Calculated properties

| formula | space group | theory | result |
|---|---|---|---|
| Al8Ag4Y | I4/mmm | DFT (r2SCAN) | mean Bader charge (Y) 1.55 e; mean Bader charge (Ag) -1.49 e; mean Bader charge (Al) 0.55 e |
| SnSc2Ag3Se6 | C2/m | DFT (r2SCAN) | mean Bader charge (Ag) 0.44 e; mean Bader charge (Sc) 1.80 e; mean Bader charge (Sn) 1.11 e; mean Bader charge (Se) -1.01 e |
| PdCu2AgCl8 | P2/m | r2SCAN+U+rVV10 | mean Bader charge (Ag) 0.84 e; mean Bader charge (Cu) 0.99 e; mean Bader charge (Pd) 0.75 e; mean Bader charge (Cl) -0.45 e |
| Ni3Rb8O8 | C2/m | r2SCAN+U | mean Bader charge (Rb) 0.83 e; mean Bader charge (Ni) 0.99 e; mean Bader charge (O) -1.20 e |